compound & symmetry & method & result & expt. \\
\hline
rhombohedral Bi(01$\bar{1}$2) slab & No. 166 & r2SCAN meta-GGA & surface formation energy 0.3 J/m^2 & Bi (phase not stated): mean surface energy 0.501 J/m² (509 to 518 K) \\
Ag16Si7CS24 & P1 & r²SCANh & formation energy per atom -0.4 eV atom⁻¹ & - \\
Nb$_3$N$_2$ & No. 71 & r²SCAN+rVV10 & net magnetization 0.0 μB/atom & - \\
β-SrCN$_2$ & - & derived from HSE06, and from the study of self-trapping (r²SCAN+rVV10, with the carrier's self-interaction removed), with any spin-orbit correction & theoretical separation of the self-trapped hole level from the CBM (any SOC correction included in the gap) 3.37 eV & - \\